According to HSE06 ΔSCF on r2SCAN geometries, a Ga atom (with a share of the trapped electrons; neighbours O at 1.91, 2.03, 2.05 and 2.11 Å; nearest metal Ga at 2.41 Å; 4.09 Å from the defect) at interstitial H (charge -1; as a hydroxyl; nearest metals Ga at 2.5 Å, Ga at 2.6 Å, Ga at 2.6 Å, Ga at 2.7 Å and Ga at 3.0 Å) in amorphous Ga2O3 (a-Ga2O3) (remark: not checked against measurements; a learned potential made the glass; metals trap two of the electrons, and in HSE06 such forms are almost never as stable as charge +1; without the cell's charged background, about 0.2 eV higher per unit of positive charge) has a ΔEB(Ga 2p) with respect to the pristine-film Ga average of -0.43 eV. At the HSE06+D3(BJ)//r2SCAN+rVV10 level, the α-Al2O3(0001)-supported Rh_6 cluster (bare support) (before reaction with the surface) (remark: the same calculation in r2SCAN+rVV10 missed its lab check; the program warned about an electronic state; the flat form isn't level) shows an energy of the heaped or upright form less the flat-lying form of 0.50 eV. According to a mean-field microkinetic model on RPBE//rev-vdW-DF2 (worse than guessing on published processes), CoSi2 thermal ALD (substrate: Si-terminated CoSi2(111), first pulse: Co(iPr-amd)2, second pulse: SiH4) (doses: 10 Pa for 2 s then 100 Pa for 10 s, with 5 s purges, iPr-amd: N,N'-diisopropylacetamidinate) (remark: this model missed its lab check; growth from the precursor alone may be false; the precursor already loosens a ligand as it lands; the model has no sink for the precursor's carbon, so any that stays limits growth; the precursor may be bound too weakly, as this method favours another spin; saturation is unsure, as dense layers rebuild the surface; no growth of CoSi2; that may be false, as this functional puts deposition too far uphill; not yet steady) has a net growth per cycle (GPC) of Co at 100 °C of 0.00 atoms/nm² and a net growth per cycle (GPC) of Si at 100 °C of 0.00 atoms/nm². According to r2SCAN+rVV10//rev-vdW-DF2, PH3* on mixed Ru/Si-terminated RuSi(110) (CsCl structure) (remark: the same calculation in rev-vdW-DF2 missed its lab check on binding energies; some starts fell apart, so it may be short-lived) has a harmonic free energy of adsorption at 10 Pa and 200 °C of -0.44 eV, a harmonic free energy of adsorption at 10 Pa and 300 °C of -0.21 eV and a harmonic free energy of adsorption at 10 Pa and 400 °C of 0.01 eV. At the r2SCAN on rescaled PBEsol geometries level, an isolated 0.79 nm thick (0001) slab of cobalt (Co) [P6_3/mmc] (d = 4 ML, current parallel to [11-20], T = 300 K) (remark: not checked against measurements; a lower magnetic state may have been missed) shows a ballistic conductance per unit width at E − EF = -0.2 eV of 10.8 G₀/nm, a ballistic conductance per unit width at E − EF = -0.1 eV of 10.8 G₀/nm, a ballistic conductance per unit width at E − EF = +0.1 eV of 10.7 G₀/nm and a ballistic conductance per unit width at E − EF = +0.2 eV of 11.2 G₀/nm. At the PBE0-D3(BJ)//ωB97X-D3(BJ) level, the gas-phase dissociation GeCl2(PMe3) → GeCl2 + PMe3 (remark: not checked against measurements) shows a D_0 of 1.25 eV. At the r2SCAN meta-GGA level, an O atom (neighbours Ga at 1.84 Å (which has 4 O), Zn at 2.03 Å (4 O), In at 2.22 Å (5 O), Zn at 2.25 Å (4 O); 3.79 Å from the defect) at an O vacancy holding one H (charge -1; as H on metal; the missing O was bonded to 2 In and 2 Zn; nearest metals Zn at 1.6 Å, In at 1.9 Å, Zn at 2.3 Å, In at 2.8 Å and Zn at 3.5 Å) in amorphous In-Ga-Zn oxide (In:Ga:Zn = 1:1:2) (remark: such values missed their lab check; a learned potential made the glass; metals trap two of the electrons, and in HSE06 such forms are almost never as stable as charge +1) shows a ¹⁷O quadrupolar coupling constant C_Q of -2.21 MHz and a η (EFG) of 0.53. At the r2SCAN meta-GGA level, interstitial O solute at an asymmetric Σ23 40.5° grain boundary in bcc Mo with (5 -14 3)/(-5 -13 6) boundary planes (position 54 in the MLIP stability order of 86 sites (most stable = 1), coverage of 0.66 solute atoms per nm²) (remark: not checked against measurements) shows a segregation energy relative to the most stable bulk Mo site (negative = bound) of -1.17 eV. According to r2SCAN on HSE06 geometries, an O vacancy defect neighboring an O vacancy defect in ordered Hf0.5Zr0.5O2 [Pc] (polar orthorhombic phase, Hf and Zr in alternate (001) planes, charge -1, spin 1/2, on the O site with 2 Hf and 2 Zr at a mean 2.19 Å and the O site with 2 Hf and 2 Zr at a mean 2.19 Å, about C1 symmetry, nucleus: Zr with 5 O at 2.12 to 2.28 Å, with the most spin) (remark: not checked against measurements; this charge is never the stable one) has a ⁹¹Zr quadrupole coupling constant CQ of -26.4 MHz. At the transition-state theory on rev-vdW-DF2//r2SCAN+rVV10 level, the reaction O-H* + CoCp(CO)2 → O-Co(CO)2* + CpH (CoCp(CO)2 = dicarbonyl(cyclopentadienyl)cobalt) on model native oxide of Cu: Cu2O(100), bridging OH coverage 5.6 per nm² (cell footprint 1.43 nm², gas pressure set to 10 Pa) (remark: this method missed its lab check on sticking probabilities; its electronic state is in doubt; with estimated vibrations) shows a log10(k/s⁻¹) from the adsorbed state at 250 °C of -2.4. At the optB88-vdW//rev-vdW-DF2 level, CCHCCCH(C)O* → CCHCC* + CCHO* on Ru(10-15) (remark: the same calculation in rev-vdW-DF2 missed its lab check) shows an activation energy from the adsorbed reactant of 0.52 eV. At the r2SCAN+rVV10 level, a loss peak (mostly the O-H stretch of hydrogen-bonded OH bonded to two Hf) in the infrared difference spectrum (after less before, reacting groups only, field normal to the surface, 20 cm-1 line width) of the step O-H* + HfI4 → O-HfI3* + HI on OH-covered monoclinic HfO2(-111) (2.3 terminal OH nm⁻², 2.3 bridging OH nm⁻²) (1.3 nm² per periodic cell) (remark: such values missed their lab check in r2SCAN+rVV10; the product may have lower forms) shows a harmonic normal-mode frequency of 3109 1/cm.